DFT results

rock salt GaN with Mg on 25% of the cation sites and Ge on 25% of the cation sites, stress-free, one quasi-random Ga24Mg12Ge12N48 cell by DFT-PBEsol (remark: the same calculation in r2SCAN+rVV10 missed its lab check) -> energy above the wurtzite phase 510.8 meV per formula unit
uncovered (111) face of iridium, N atom (bonded to 2 C and Hf, and to Ir of the surface; one of 2 alike) of intact adsorbed Hf(NEtMe)4, surface concentration Γ = 0.63 nm⁻² by r²SCAN ΔSCF on r²SCAN+rVV10 geometries (remark: its lab check passed, but had no case like this) -> EB(N 1s) (EF = 0, calibrated to one experimental line) 397.87 eV
vitreous ZrSiO₄, one H2 molecule by PBE0-D3(BJ) on r²SCAN+rVV10 geometries (remark: not checked against measurements; a learned potential made the glass) -> permeation energy barrier ΔE_perm (top of the easiest pathway through the glass, with the free gas as zero), median value for 5 cells 0.83 eV, overall diffusion barrier along the optimal minimum-energy path (MEP) through the glass, referenced to the lowest-energy site (5-cell median) 0.99 eV
Zn2SnO4 (P4122) with Sb on 6.25% of the Zn sites (1.5×10²¹ cm⁻³), periodic array of neutral dopants, site beside 4 O, at the undoped r2SCAN lattice, site symmetry 2, no spin-orbit coupling by HSE06 on r²SCAN geometries (remark: not checked against measurements) -> folding-corrected band slope dE/dk at the Fermi surface relative to the undoped band's 0.90, spectral weight retained by the unfolded band at EF 81 %, Sb-projected weight of the band at EF 6.1 %, site-projected band weight at the Fermi surface (replaced atom, before doping) 1.9 %